Simulation summary

[PBE0-D3(BJ)/SMD//B3LYP-D4] cleavage by aqueous H3PO4 of the Si–N bond of SiF2-NH in cyclic SiF2NH(SiH2NH)3, a cluster model for silicon nitride, explicit solvation by 3 further H2O, 1 mol dm⁻³ etchant, by an associative mechanism (remark: this method missed its lab check; the change with temperature is unreliable; ωB97M-V's Si-N barriers are far below those from measured etch rates): log10(k_Eyring/s⁻¹) per bond at 80 °C with 1 mol/L etchant = 4.1, log10(k_Eyring/s⁻¹) per bond at 160 °C with 1 mol/L etchant = 3.7
[r2SCAN+rVV10 on rev-vdW-DF2 geometries] pristine Au(111), ordered monolayer of the phosphonic acid C4H11O3P (R-PO(OH)2 → RPO3* + H2, R = butyl), grafting density 3.43 molecules/nm², 1 per simulation cell (remark: not checked against measurements; without the herringbone reconstruction): reaction energy per molecule relative to the uncoated surface and gas-phase molecules (negative = favorable) = 0.80 eV, Φ_bare = 5.26 eV
[r2SCAN] polar orthorhombic (Pca21) ZrO2 with uncompensated vacancies on 1.56% of the O sites, (111) film at -2% biaxial strain, Zr32O63 cell, uniform polarization reversal through the tetragonal structure (remark: the same calculation in r2SCAN+rVV10 missed its lab check; real films switch at far lower fields): intrinsic coercive field for forward switching, from the steepest slope of the energy path = 7.9 MV/cm, theoretical intrinsic coercivity from the steepest slope of the polarization-reversal path, backward = 8.0 MV/cm
[LAK on r2SCAN geometries] amorphous 2:3:1 indium-gallium-zinc oxide, O atom (bonded to 1 In, 1 Ga and 2 Zn; 3.20 Å from the defect) at an O vacancy with one H 3.9 Å away (charge -1; as H on metal; the missing O was bonded to 1 In, 2 Ga and 1 Zn; the metals nearest to the vacant site are Zn at 1.5 Å, Ga at 1.8 Å, Ga at 2.1 Å, Zn at 2.6 Å and In at 3.6 Å) (remark: such values missed their lab check; a learned potential made the glass; metals trap two of the electrons, and in HSE06 such forms are almost never as stable as charge +1): nuclear quadrupole coupling constant C_Q of ¹⁷O = 4.35 MHz